Computed values

Calculations on W3TeS5 [Pm] with HSE06 yield a calculated energy gap of 1.4 eV.
Calculations on the (100) surface of In23NbSb8S48 [Pm] with r2SCAN (remark: may be polar) yield a γ_surf of 0.2 J m⁻².